{"formula": "Mg-substituted 4H-SiC (P63mc, 2.78% of Si atoms replaced, dopant density 1.3×10²¹ cm⁻³)", "case": "periodic array of neutral dopants, site beside 4 C (quasi-cubic), at the undoped r2SCAN lattice, site symmetry 3m, no spin-orbit coupling", "xc": "HSE06 on r²SCAN geometries", "remark": "not checked against measurements; another form is close in energy, and other methods may prefer it; the valence band edge is ill-defined", "calculated mean energy of the second-lowest minority-spin impurity band in the gap (above the valence band edge) [eV]": 0.80, "calculated bottom of the second-lowest minority-spin impurity band in the gap (above the valence band edge) [eV]": 0.66, "calculated top of the second-lowest minority-spin impurity band in the gap (above the valence band edge) [eV]": 1.21, "filling of the second-lowest minority-spin impurity band in the gap [%]": 0.0, "share on Mg of the second-lowest minority-spin impurity band in the gap [%]": 6, "share on Mg's neighbors of the second-lowest minority-spin impurity band in the gap [%]": 47}
{"formula": "F-43m 3C-SiC with Zn impurities filling 6.25% of the Si sites (N_Zn = 3.0×10²¹ cm⁻³)", "case": "periodic array of neutral dopants, at the undoped r2SCAN lattice, no spin-orbit coupling", "xc": "LAK on r²SCAN geometries", "remark": "not checked against measurements; its carriers are neither clearly free nor bound; the valence band edge is ill-defined", "calculated mean energy of the second-lowest minority-spin impurity band in the gap (above the valence band edge) [eV]": 0.50, "calculated bottom of the second-lowest minority-spin impurity band in the gap (above the valence band edge) [eV]": 0.24, "calculated top of the second-lowest minority-spin impurity band in the gap (above the valence band edge) [eV]": 0.76, "filling of the second-lowest minority-spin impurity band in the gap [%]": 7, "share on Zn of the second-lowest minority-spin impurity band in the gap [%]": 17, "share on Zn's neighbors of the second-lowest minority-spin impurity band in the gap [%]": 41}
{"formula": "Mg-substituted 4H-SiC (P63mc, 6.25% of Si atoms replaced, dopant density 3.0×10²¹ cm⁻³)", "case": "periodic array of neutral dopants, site beside 4 C (quasi-cubic), at the undoped r2SCAN lattice, site symmetry 3m, no spin-orbit coupling", "xc": "TASK on r²SCAN geometries", "remark": "not checked against measurements; another form is close in energy, and other methods may prefer it; the valence band edge is ill-defined", "calculated mean energy of the second-lowest minority-spin impurity band in the gap (above the valence band edge) [eV]": 1.24, "calculated bottom of the second-lowest minority-spin impurity band in the gap (above the valence band edge) [eV]": 0.67, "calculated top of the second-lowest minority-spin impurity band in the gap (above the valence band edge) [eV]": 1.56, "filling of the second-lowest minority-spin impurity band in the gap [%]": 0.0, "share on Mg of the second-lowest minority-spin impurity band in the gap [%]": 7, "share on Mg's neighbors of the second-lowest minority-spin impurity band in the gap [%]": 70}